RPBE run on Rh (metallic rhodium) in Fm-3m finished: E_coh = 4.99 eV per atom; vs lab value: cohesive energy 5.75 eV per atom (tabulated as surface binding energy, taken equal to cohesive energy)
rev-vdW-DF2//r2SCAN+rVV10 run on Y2O3 (bulk) in Ia-3, etch reaction 1/2 Y2O3(s) + 3 HCl(g) + TMEDA(g) → YCl3(TMEDA)(g) + 1.5 H2O(g) (TMEDA = tetramethylethylenediamine) (remark: only r2SCAN+rVV10 has a lab check's verdict) finished: overall reaction energy per atom removed = -1.16 eV
rev-vdW-DF2 run on the reaction Al(N(CH3)2)(CH3)* → Al(CH3)* + N(CH3)2* on W(110) finished: Al-N bond length in the transition state (breaking bond) = 2.92 Å, abs(ν_imag) at the TS, rigid slab = 93 1/cm, net Bader charge of the adsorbate at the transition state = 0.32 e, ZPE correction to the forward barrier = -0.03 eV
RPBE//rev-vdW-DF2 run on Ta6Zn7 in R-3m (remark: not checked against measurements) finished: Δ_fH at T = 298 K within the harmonic approximation = -0.073 eV per atom